Q: What does r²SCAN give for La4Pt6O19 (I23, #197)?
A: The states at the Fermi level per eV per atom of its element (La 5d) is 0.051, the states at the Fermi level per eV per atom of its element (La 4f) is 0.010, the states at the Fermi level per eV per atom of its element (Pt 5d) is 0.70 and the states at the Fermi level per eV per atom of its element (O 2p) is 0.25.

Q: What does r²SCAN give for perovskite strontium tantalum oxynitride (I4/mcm, #140)?
A: The bulk over shear modulus is 1.48, the longitudinal sound speed is 6.80 km/s, the transverse sound speed is 4.05 km/s, the mean sound speed is 4.49 km/s, the Debye temperature is 569 K and the minimum lattice thermal conductivity is 1.5 W/(m K).

Task: estimate the r²SCAN+rVV10 result for NaSr2NpTe4 (P2/m, #10).
Answer: largest spin moment within a sphere 3.85 μB

Task: estimate the r²SCAN+rVV10 result for RbIBr4 (C2/c, #15).
Answer: formation energy -0.74 eV per atom

Task: estimate the r²SCAN result for KTlGe2O6 (C2/c).
Answer: energy above hull 22 meV/atom, cohesive energy 4.39 eV/atom, density 5.76 g/cm³ and formation energy with spin-orbit coupling -1.610 eV/atom

Task: estimate the r²SCAN result for Ba2Au4Sn3Ge (P-4m2, #115).
Answer: unscreened plasma energy of free electrons 4.50 eV, least unscreened plasma energy over polarisations 3.00 eV, lowest plasmon 11.12 eV, plasmonic quality −ε1/ε2 at 633 nm 0.33, sunlight absorbed by an opaque piece 39 % and daylight through a 10 nm film 34 %

Task: estimate the r²SCAN result for Pu2Pt4GaSi3 (P-4m2, #115).
Answer: sizes of spin moments (with spin-orbit coupling, Pu) 4.73 μB

Q: What does r²SCAN with spin–orbit coupling give for Cs3HSe2O8 (C2/c, #15)?
A: The r2SCAN gap with the coupling is 4.85 eV.